Computed values

With DD-PBE0 on HSE06 geometries, we obtain for a pair made of a nitrogen interstitial and a substitutional antimony atom (Nᵢ–Sb_Si) in Si (silicon) (charge +1, spin 1/2, about Cs symmetry, nucleus: Si with 4 Si at 2.34 to 2.36 Å, 5.7 Å from the atom with the most spin, mean of 2 alike) (remark: sensitive to the k-mesh) a spin-up minus spin-down electron count in the atom's Voronoi cell of 0.012 electrons.